Calculated properties

## BiRe2O6 (C2/c, #15), (100)-oriented surface
r2SCAN results
remark: on (100), nearest to O
dissociative adsorption barrier of gas-phase H2 (r2SCAN): 0.57 eV
r2SCAN H2* dissociation barrier: 0.66 eV
DFT-r2SCAN transition-state energy for bond cleavage in H2: 0.57 eV

## TiFeCuSb (F-43m, #216), (331)-oriented surface
r2SCAN results
remark: perhaps lowered by a distortion
surface energy: 0.94 J/m^2

## KTaO2 (P63/mmc, #194)
HSEsol results
calculated lowest direct bandgap: 1.98 eV
calculated E_gap with SO coupling: 1.98 eV
crystal density: 8.60 g/cm3
energy relative to the most stable decomposition products: 110 meV per atom

## Mg4ZnO5 (I4/m, #87), nitrogen-on-oxygen substitution
r2SCAN, against HSE06's band edges results
acceptor CTL w.r.t. VBM: 2.07 eV
deepest-level depth for N: 2.07 eV